Simulation summary

LiH (Fm-3m), (110) surface, 18.3 Å film / LAK (remark: doubtful: it includes the strain energy of another functional's geometry) / surface energy 0.77 J/m²
rhombohedral AgAl₆(112̄0) surface (R3̄), 3.8 Å slab / EAM (force field) / surface energy 1.27 J/m²
Pb4SnS5 (R-3m), (11-20) surface, 8.4 Å film / DFT-PBE / surface energy 0.21 J/m²
cubic NbNiSi(110) surface (F4̄3m), 5.9 Å slab / DFT-PBE (remark: doubtful: it includes the strain energy of another functional's geometry) / surface energy 1.81 J/m²